[r²SCAN] NiZn2 intermetallic (P-3m1): calculated density = 8.353 g/cc, ⟨dNN⟩ = 2.485 Å, unit-cell parameter a = 2.641 Å, cell parameter along the c axis = 6.237 Å, ⟨dNN⟩ (Ni site, 12-fold coordination) = 2.563 Å
[HSE] RaBe2As2 (I4/mmm): ω_max(Γ) of the simulation cell = 520.0 cm-1
[r²SCAN] magnesium lanthanum nickel phosphide (MgLaNi2P2) (P-3m1): volume = 16.0 A^3/atom
[GGA-PBEsol] BaMgAu intermetallic (P4/nmm): stiffness matrix element C33 = 21.55 GPa, stiffness matrix element C44 = 14.13 GPa, νH = 0.315, longitudinal wave speed cL in a polycrystal = 2.410 km s⁻¹, isotropic aggregate VS = 1.252 km s⁻¹, Debye characteristic temperature from elastic data = 136.2 K
[N12] MgHg4STe4 (Imm2): VRH shear modulus G = 14.39 GPa, VRH Young's modulus = 38.51 GPa, νH = 0.338, longitudinal wave speed cL in a polycrystal = 2.899 km s⁻¹, isotropic aggregate VS = 1.435 km s⁻¹, Debye characteristic temperature from elastic data = 150.2 K
[GGA-PBEsol] Ni2SnPb7 intermetallic (C2) (remark: doubtful: the cell and its end members may not have kept one structure): NiSn4–NiPb4 mixing energy (I4/mmm endmembers as reference) = 2.802 meV per atom
[HSE] Cd5STe3Se (P1): theoretical E_gap = 1.46 eV
[r²SCAN] CaMg2As2O8 (P-3), at the lattice parameters of CaMg2P2O8 (remark: without LO-TO splitting): ω_max(Γ) = 1065 cm-1
[MGGAC] gadolinium iridium silicide (GdIr2Si2) (I4/mmm), +2% (001) biaxial strain: total magnetic moment per atom = 0.00 μ_B/atom
[LDA] rubidium magnesium antimonide (RbMgSb) (P4/nmm): volume = 31.5 A^3/atom
[SevenNet-l3i5 (machine-learned potential)] MgHfPtZn (F-43m): volume = 17.3 A^3/atom
[N12] Ni2CuIn (I4/mmm): DOS near EF (about ±0.2 eV) = 0.344 states/eV per atom, average electron speed at the Fermi level = 7.057 10⁵ m/s, direction-averaged ωp = 6.168 eV, ħω_p,ab = 5.335 eV, bare c-axis plasma frequency ωp,c = 7.563 eV, ρ0λ averaged over transport directions = 9.883 10⁻¹⁶ Ω m²
[HSE] half-Heusler HfRhBi, at the lattice parameters of HfRhSb: theoretical E_gap = 1.23 eV
[optB88-vdW] In6As5Sb (Pmm2) (remark: doubtful: it includes the strain energy of another functional's geometry): ΔHf = -0.17 eV atom⁻¹
[r²SCAN] Ca10CuAg (I4/mmm), -1.2% biaxial strain in the (110) plane: strain along the (110) plane normal = 0.666 %
[DD-RSH-CAM] Tl3IBr2 (Immm): theoretical E_gap = 3.21 eV
[SevenNet-0 (machine-learned potential)] BaRhSi3 (I4mm) (remark: without LO-TO splitting): ω_max(Γ) = 310 cm-1
[LDA] barium strontium calcium sulfide (BaSr2CaS4) (Cmmm) (remark: doubtful: it includes the strain energy of another functional's geometry): BaSr3S4–BaCa3S4 mixing energy (Cmmm endmembers as reference) = -6.735 meV per atom
[MACE-MPA-0 (machine-learned potential)] scandium copper aluminum silicide (Sc3CuAl3Si2) (P-62m): minimum optical phonon frequency ω_min at the Γ point (imaginary modes negative) = 135.3 cm-1
[HSE06+BSE] Rb2Li2ThO4 (C2/m), +1.5% biaxial strain in the (010) plane: refractive index n at 589 nm with electron-hole interaction = 1.911
[DD-r²SCANH] Au2N2C2SO (Pm), on the lattice of Ag2N2C2SO: theoretical E_gap = 3.53 eV
[r²SCAN] yttrium scandium indium nitride (YSc4InN6) (P3m1): volume = 12.1 A^3/atom
[r²SCAN+SOC] barium strontium indium nitride (BaSr3In4N4) (I4mm): theoretical E_gap = 0.00 eV
[PET-OMAD-S+D3(BJ) (machine-learned potential)] MgLiVO4 (Cmcm), at 10 GPa (remark: without LO-TO splitting): ω_max(Γ) = 947 cm-1
[EAM (force field)] WMo2 intermetallic (P-1) (remark: without LO-TO splitting): ω_max(Γ) = 278 cm-1
[PBE0] magnesium cadmium mercury telluride (MgCd2HgTe4) (Pm), at p = 2 GPa: theoretical min. direct gap = 2.067 eV
[LDA] scandium gallium oxide (Sc3GaO) (Pm-3m): DOS near EF (about ±0.2 eV) = 0.540 states/eV per atom, VRH shear modulus G = 78.89 GPa, VRH Young's modulus = 195.2 GPa, stiffness matrix element C11 = 242.8 GPa, stiffness matrix element C12 = 64.57 GPa, stiffness matrix element C44 = 72.72 GPa
[r²SCAN] Cd2Mg2SeTe3 (P3m1), applied [1-100]–[11-20] shear of +3%: minimum optical phonon frequency ω_min at the Γ point (imaginary modes negative) = 24.48 cm-1, direction-averaged optical dielectric constant = 5.866, static refractive index n(0) averaged over directions = 2.422
[PET-MAD-S 1.6 (machine-learned potential)] In4NP3 (P3m1): minimum optical phonon frequency ω_min at the Γ point (imaginary modes negative) = 43.40 cm-1
[PET-OMAD-S (machine-learned potential)] Mg4AlSn intermetallic (P4/mmm) (remark: without LO-TO splitting): ω_max(Γ) = 267 cm-1
[GGA-PBEsol] MgZn4S3Se2 (R3m), uniaxial [1-100] strain of +1.2%: static dielectric constant κ = 9.1
[mBJ] In2GaAlP3Sb (Cm), (001) in-plane biaxial strain of +2%, no out-of-plane cell relaxation: theoretical E_gap = 0.95 eV